Simulation summary

Compound, Space group, System, Functional, Remark, Result
Ge, #227, "As substituting for Ge at the 90° Shockley partial, Burgers vector 1/6⟨112⟩, line along ⟨110⟩, glide plane (111), core structure: glide set, with the single-period reconstruction, one defect per 16.1 Å of line", r2SCAN, -, "dNN(As) at the dislocation core, q = -1 2.46 Å; Loewdin partial charge of the arsenic atom at the dislocation core, for overall defect charge -1 -0.03 e; distance r from the core center, most stable site, charge state -1 1.2 Å; percentage excess in Voronoi volume, in the pristine core, at its preferred site in charge state -1 0.8 %"
β-Si3N4(0001) with 6.0 NH2 and 6.0 NH per nm², -, "etch step (*N)2(*NH)SiF + HF(g) → (*N)2SiF2···*NH2 (HF adding across the Si-N back bond (to *NH); biaxially strained by -4%), 1.38 nm² cell", transition-state theory on r²SCAN+rVV10, this method missed its lab check on barriers; a lower path may exist, common logarithm of the rate coefficient in s⁻¹ for crossing the barrier from the adsorbed state at 25 °C -17.1; common logarithm of the rate coefficient in s⁻¹ for crossing the barrier from the adsorbed state at 250 °C -4.4; common logarithm of the rate coefficient in s⁻¹ for crossing the barrier from the adsorbed state at 600 °C 2.4
a shorted capacitor of polar (Pca21) ZrO2 (001) between W(110) electrodes, -, "8 cation planes thick, bcc W strained to fit the film, abrupt single-domain model, polarization counted from cubic fluorite, with 1/2 F added for each outermost cation at its top interface, polarized away from the top interface", LDA on r²SCAN+rVV10 geometries, not checked against measurements; includes any change in the interface's reconstruction, "energy change from the stoichiometric interface (relative to F2 at 0 K, uncorrected) -4.06 eV per F added"
cubic AsGa, -, "antisite As on the Ga sublattice neighboring an O dopant on an As site, charge 0, spin 1/2, about C3v symmetry, nucleus: Ga with 4 As at 2.45 to 2.46 Å, 11.96 Å from the atom with the most spin, mean of 3 alike", r²SCAN on HSE06 geometries, this charge is never the stable one; the cell is far too small for this state, net spin within the atom's Voronoi cell 0.006 electrons
2H-MoTe2, #194, "Gd dopant on a Mo site, using elemental reference phases for the atomic chemical potentials", r²SCAN+rVV10 with HSE06 band edges, the guest's 4f shell is frozen; not checked against measurements, E_form (EF at midgap) -0.80 eV; preferred defect charge q with the electron chemical potential at mid-gap -1 e
O4SiZr, #141, "La dopant on a Zr site neighboring a H interstitial, charge -1, spin 1/2, about C1 symmetry, nucleus: O with 1 Si at 1.61 Å and 2 Zr at 2.18 to 2.21 Å, 2.21 Å from the atom with the most spin", HSE06, this charge is never the stable one, "isotropic ¹⁷O hyperfine constant A_iso 5.69 MHz; axial component of the ¹⁷O hyperfine tensor, (A∥ − A_iso)/2 -2.32 MHz; CQ(¹⁷O) -2.73 MHz; asymmetry of the EFG tensor 0.88; net spin within the atom's Voronoi cell 0.048 electrons; Ns↑ − Ns↓ in the atom's PAW sphere -0.001 electrons"
gaseous SbI3, -, name: antimony triiodide, binary-encounter-Bethe (BEB) theory on G0W0 levels//ωB97X-D3(BJ), not checked against measurements, electron energy at the ionization cross section maximum 51 eV
intermetallic PtAl2, #225, "F interstitial, p(HF) = p(H2) = 1 bar, assuming no compound formation", PBEsol on rescaled r²SCAN geometries, "not checked against measurements; the lowest interstitial has a host atom off its site, which may take a high barrier to reach; in the undisturbed crystal it would dissolve less, bind to vacancies more strongly and perhaps move faster", base-10 logarithm of the solid solubility of fluorine at 100 °C in atoms per matrix atom -10.8; base-10 logarithm of the solid solubility of fluorine at 400 °C in atoms per matrix atom -7.5; base-10 logarithm of the solid solubility of fluorine at 800 °C in atoms per matrix atom -5.9